{"compound": "trigonal MgZnO2", "space_group": "P3m1", "system": "(11-20) surface plane, thickness t = 8.2 Å", "method": "MACE-MPA-0 (machine-learned potential)", "surface energy σ [J/m2]": 1.14}
{"compound": "hexagonal WVSe2Te2", "space_group": "P-6m2", "system": "Sb_Se, 1 of 8 replaced", "method": "r²SCAN+rVV10", "DOS within ~0.4 eV of EF [states/eV per atom]": 0.275, "electron spin polarization in an energy window around EF [%]": -10.02, "net spin magnetization integrated over the cell [Bohr magnetons]": 3.894, "maximum spin magnetic moment on a single atom [Bohr magnetons]": 1.114}
{"compound": "CoCuSi2", "system": "(010) slab, ca. 11 Å thick, in the ordered crystal's own setting", "method": "r2SCAN meta-GGA", "work function [eV]": 3.96}
{"compound": "cubic TiFe3N", "space_group": "Pm-3m", "method": "DFT (PBEsol)", "remark": "doubtful", "DOS within ~0.4 eV of EF [states/eV per atom]": 0.840, "electron spin polarization in an energy window around EF [%]": 15.70, "maximum spin magnetic moment on a single atom [Bohr magnetons]": 0.502}
{"compound": "rhombohedral Y2ScInN4", "space_group": "R-3m", "system": "v_Sc^{×}, 32-site supercell", "method": "DFT (PBE)", "mean outward NN displacement Δr around the defect [Å]": 0.161, "largest displacement magnitude among host-lattice atoms [Å]": 0.162}
{"compound": "delafossite PdCoO2", "space_group": "R-3m", "system": "Al_Co, 1 of 7 replaced", "method": "r²SCAN+rVV10", "energy of substitution [eV]": -4.63}
{"compound": "hexagonal zinc telluride", "space_group": "P63mc", "system": "(11-20) surface plane, thickness t = 8.6 Å", "method": "AM05", "electron affinity (EA) [eV]": 3.16, "expt.": "ZnTe (zincblende, F-43m): electron affinity = 3.53 eV (300 K)"}
{"compound": "Ti3GeO8", "space_group": "P2/m", "method": "HSE06 hybrid DFT", "calculated largest energy gap near the Fermi level [eV]": 3.141, "calculated gap between the highest occupied and lowest unoccupied levels [eV]": 3.141}
{"compound": "rhombohedral AlBN2", "space_group": "R3m", "system": "B_Al^{×}, 28-atom supercell, elemental reference states", "method": "rSCAN", "remark": "doubtful: it includes the strain energy of another functional's geometry", "ΔEf [eV]": 0.28}
{"compound": "trigonal CdZn3S4", "space_group": "P3m1", "system": "(11-20) surface plane, thickness t = 9.8 Å", "method": "PBE+D3(BJ)", "E_vac − E_VBM [eV]": 5.98}
{"compound": "Au5Sn", "space_group": "R32", "system": "neutral Sn-on-Au antisite (next to 9 Au and 3 Sn), 24-atom cell, Au-rich", "method": "DFT-LDA", "remark": "doubtful: it includes the strain energy of another functional's geometry", "ΔEf [eV]": 0.40}
{"compound": "SnGeBi4Se8", "space_group": "Cm", "system": "sheet, 1 layer", "method": "r²SCAN+D3(BJ)", "remark": "doubtful: the k-points may have missed a band edge, or a crossing of bands", "electron affinity (EA) [eV]": 5.73}
{"compound": "strontium difluoride", "system": "(111) slab, approximately 10 Å thick, with H on the outermost F sites", "method": "HSE06 hybrid DFT", "electron affinity (EA) [eV]": 1.05}
{"compound": "NiSi", "system": "(001) film, about 8 Å thick, with Ge for the outermost Si", "method": "DFT (PBE)", "work function [eV]": 4.49}
{"compound": "InAlAs2", "space_group": "R3m", "system": "Sn substituting for As (next to 1 Al and 3 In), 7.14% Sn", "method": "r2SCAN meta-GGA", "cell length a [Å]": 4.167, "length of lattice vector c [Å]": 20.74, "doped-site bond distance d_avg, averaged over the 4 nearest neighbours [Å]": 2.688, "relative change in volume per atom [%]": 1.708}
{"compound": "rhombohedral InAlSb2", "space_group": "R3m", "system": "(11-20) surface plane, thickness t = 6.8 Å", "method": "HSE06@PBE", "calculated E_gap [eV]": 0.63}